Calculations on thermal ALD of TiSi2 on Si-terminated C49-TiSi2(021) (axes a < c < b) from Ti(N(CH3)2)3Cp, then Si3H8 (doses: 10 Pa for 2 s then 100 Pa for 10 s, with 5 s purges) with a mean-field microkinetic model on rev-vdW-DF2 (worse than guessing on published processes) (remark: this model missed its lab check; the model has no sink for the precursor's carbon, so any that stays limits growth; no growth of TiSi2, with solid SiC favoured; that may be false, as this functional puts deposition too far uphill) yield a net Si deposition per ALD cycle at 200 °C of 0.00 atoms/nm², a net Ti deposition per ALD cycle at 200 °C of 0.00 atoms/nm², a net Si deposition per ALD cycle at 300 °C of 0.00 atoms/nm², a net Ti deposition per ALD cycle at 300 °C of 0.00 atoms/nm², a net Si deposition per ALD cycle at 400 °C of 0.00 atoms/nm² and a net Ti deposition per ALD cycle at 400 °C of 0.00 atoms/nm².